Simulation summary

According to r2SCAN+rVV10, In$_{2}$Sb$_{2}$O$_{5}$Cl$_{2}$ (space group P$\bar{1}$) has a single-layer thickness (outermost atoms, center to center) of 7.27 Å, a repeat distance per layer in the bulk of 8.18 Å and a shortest interlayer contact of 3.43 Å. At the r2SCAN+rVV10 level, ZrCu$_{2}$Br$_{6}$ (space group R$\bar{3}$) shows a single-layer thickness (outermost atoms, center to center) of 3.13 Å, a relaxation strain of the exfoliated layer of 0.0 %, a repeat distance per layer in the bulk of 6.26 Å and a shortest interlayer contact of 3.82 Å. According to r2SCAN+rVV10, HfGeBr$_{6}$ (space group C2/m) has a single-layer thickness (outermost atoms, center to center) of 3.69 Å, a repeat distance per layer in the bulk of 5.75 Å and a shortest interlayer contact of 3.87 Å. According to r2SCAN+rVV10, Mo$_{2}$Ta$_{2}$O$_{11}$ (space group R$\bar{3}$m) has a single-layer thickness (outermost atoms, center to center) of 9.10 Å, a relaxation strain of the exfoliated layer of 0.4 %, a repeat distance per layer in the bulk of 8.31 Å and a shortest interlayer contact of 3.17 Å.